Task: estimate the r²SCAN+rVV10 with HSE06 band edges result for 1L-MoSTe/1L-phosphorene (remark: this method failed a lab check: barrier for holes).
Answer: hole barrier from the lower sheet into the upper -0.575 eV

Task: estimate the r²SCAN+rVV10 with HSE06 band edges result for PbI2 on GeBi2Te4 (remark: this method failed a lab check: barrier for holes).
Answer: hole barrier from the lower sheet into the upper 1.453 eV

Q: What does r²SCAN+rVV10 with HSE06 band edges give for 1L-PtSeTe/1L-WTeS (remark: this method failed a lab check: barrier for holes)?
A: The hole barrier from the lower sheet into the upper is -1.076 eV.

Task: estimate the r²SCAN+rVV10 with HSE06 band edges result for 1L-HfNI/1L-Mo0.5W0.5Se2 (remark: this method failed a lab check: barrier for holes).
Answer: hole barrier from the lower sheet into the upper -0.194 eV